1. tetragonal Au1 Ca2 Ge4 Ni3 (P-4m2), point defect Ge_Ni^{0} (4-fold site), 30-atom cell, μi = μi(pure element): DFT-PBEsol formation energy 0.02 eV
2. NbWV2S8 (P3m1), neutral O interstitial, 36-atom cell, from the pure elements: rVV10 formation energy -0.29 eV
3. rhombohedral Al2 Ba1 Pt1 (R3m), point defect Vac_Al^{0} (site 1 of 2), 32-atom cell, μi = μi(pure element): DFT-HSE06 (remark: doubtful: it includes the strain energy of another functional's geometry) formation energy 1.68 eV
4. triclinic Al3 As7 Ga4 (P1), point defect As_i^{0}, 42-atom cell, μi = μi(pure element): DFT-PBEsol formation energy 3.13 eV
5. InAl3P2Sb2 (Cmm2), neutral Al-on-In antisite, 32-atom cell, from the pure elements: DFT-HSE06 formation energy -0.47 eV
6. tetragonal Cu4 Pd4 Pt1 (I4/mmm), point defect Pt_Cu^{0}, 27-atom cell, μi = μi(pure element): DFT-r2SCAN formation energy 0.10 eV
7. Al4AsSb3 (P3m1), neutral Sb-on-As antisite, 72-atom cell, from the pure elements: DFT-PBEsol formation energy 0.39 eV
8. monoclinic C2 Mo2 Nb1 W1 (P21), point defect Vac_Mo^{0} (site 1 of 2), 24-atom cell, μi = μi(pure element): DFT-HSE06 (remark: doubtful: it includes the strain energy of another functional's geometry) formation energy 3.42 eV
9. monoclinic Cd1 Ge1 O5 Sn1 (C2/c), point defect Vac_Sn^{0}, 32-atom cell, μi = μi(pure element): BEEF-vdW (remark: doubtful: it includes the strain energy of another functional's geometry) formation energy 10.65 eV
10. triclinic Ag9 B1 S6 (P1), point defect B_S^{0} (site 3 of 6), 32-atom cell, μi = μi(pure element): PET-OMat-S+D3(BJ) (machine-learned potential) formation energy 2.71 eV
11. monoclinic Nb1 O5 Ta1 (C2), point defect Ta_Nb^{0}, 28-atom cell, μi = μi(pure element): DFT-PBEsol formation energy -0.60 eV
12. rhombohedral Rb1 S2 Tb1 (R-3m), point defect Vac_Tb^{0}, 28-atom cell, μi = μi(pure element): DFT-r2SCAN (remark: doubtful: it includes the strain energy of another functional's geometry) formation energy 10.05 eV
13. monoclinic Cu1 Sb1 Se3 Sn1 (P21/m), point defect Sb_Se^{0} (next to 3 Cu), 24-atom cell, μi = μi(pure element): DFT-PBEsol formation energy 1.17 eV
14. Zr2TaGe2 (P4/mbm), neutral Ge-on-Zr antisite, 40-atom cell, from the pure elements: DFT-PBEsol formation energy 3.77 eV
15. TiCo4Al3 (I4/mmm), neutral Al-on-Ti antisite, 32-atom cell, from the pure elements: DFT-PBEsol formation energy 0.07 eV
16. trigonal Al2 C2 Nb3 W1 (P3m1), point defect N_i^{0}, 32-atom cell, μi = μi(pure element): r2SCAN+rVV10 (remark: doubtful: it includes the strain energy of another functional's geometry) formation energy -1.60 eV
17. rhombohedral Te8 Ti3 V1 (R-3m), point defect N_i^{0}, 24-atom cell, μi = μi(pure element): PET-OMat-S (machine-learned potential) (remark: doubtful: it includes the strain energy of another functional's geometry) formation energy 0.39 eV
18. monoclinic Ba2 Cl2 O2 Zn1 (C2/m), point defect Vac_Zn^{0}, 28-atom cell, μi = μi(pure element): DFT-PBEsol formation energy 5.58 eV
19. monoclinic Cu1 Ir1 La1 (C2/m), point defect H_i^{0}, 36-atom cell, μi = μi(pure element): optPBE-vdW (remark: doubtful: it includes the strain energy of another functional's geometry) formation energy 0.40 eV
20. trigonal chromium triiodide (P-31m), point defect Vac_Cr^{0}, supercell size: 24 atoms, chemical potential limit: Cr-rich: optB88-vdW (remark: doubtful: it includes the strain energy of another functional's geometry) formation energy 2.67 eV
21. monoclinic ordered Ta0.125Nb0.875As0.25P0.75 (Cm), point defect Vac_As^{0} (next to 6 Nb), 32-atom cell, μi = μi(pure element): MACE-MPA-0 (machine-learned potential) formation energy 2.83 eV
22. BaMgBiH (P3m1), neutral Bi vacancy, 32-atom cell, from the pure elements: DFT-PBEsol formation energy 2.66 eV
23. orthorhombic Ge2 Si6 Ta1 Ti3 (C222), point defect Vac_Ti^{0} (next to 4 Ge and 6 Si), 48-atom cell, μi = μi(pure element): DFT-HSE06 (remark: doubtful: it includes the strain energy of another functional's geometry) formation energy 3.78 eV
24. Ga8As5Sb3 (P-4), neutral Ga-on-Sb antisite (site 1 of 2), 32-atom cell, from the pure elements: PET-OMat-S (machine-learned potential) formation energy 1.17 eV